Calculations on BaSrSiSe4 (P21/m) with r²SCAN+rVV10 yield an atomic volume of 28.9 Å^3/atom. Calculations on SrAg9Sn2 (R-3m) with r2SCAN yield a silver 4d occupation number per atom of 9.9, an occupied Ag 4d band center relative to the Fermi level of -4.87 eV, a tin 5s occupation number per atom of 1.8, an occupied Sn 5s band center relative to the Fermi level of -6.68 eV, a tin 5p occupation number per atom of 2.9 and an occupied Sn 5p band center relative to the Fermi level of -2.71 eV. Calculations on ordered Mg0.75Zn0.25O (Cm) with r²SCAN shifted to the HSE06 gap yield an absorption threshold for vertical transitions at α = 1 μm⁻¹ of 4.35 eV, a calculated excess of the optical onset over the energy gap of 0.03 eV, an absorption threshold for vertical transitions at α = 10 μm⁻¹ of 5.24 eV, a 589 nm absorption coefficient due to k-conserving transitions of 0.00 per μm and an ideal solar cell efficiency η (thickness L = 0.5 μm, direct absorption) of 0.0 %. With r²SCAN+rVV10, we obtain for CsNpTe2Cl (P21/m) an atomic volume of 39.1 Å^3/atom. Calculations on ordered RbLiPSe3 (C2/m) with r²SCAN+rVV10 yield a hull distance of 39 meV per atom, a cohesive energy of the solid of 3.23 eV/atom and a density of 3.50 g/cm^3. Calculations on KAg2PSeS3 (Cm) with r2SCAN yield a r2SCAN band gap without spin-orbit coupling of 1.38 eV. Calculations on PdSn5As4 (I4/mmm) with r2SCAN yield a DOS(EF) of 0.42 per eV per atom. Calculations on Mg5AuGa2 (Pbam) with r2SCAN yield a maximum ρλ over the transport axes of 15.4 ×10⁻¹⁶ Ω m².